Simulation summary

According to r2SCAN, the (001) surface plane of In1 N3 Sc2 (#63) (thickness t = 6.8 Å) has an electron affinity χ of 2.39 eV. At the PBEsol level, the (110) surface plane of Cl6 Cs2 Se1 (#225) (thickness t = 7.3 Å) shows an electron affinity χ of 3.89 eV.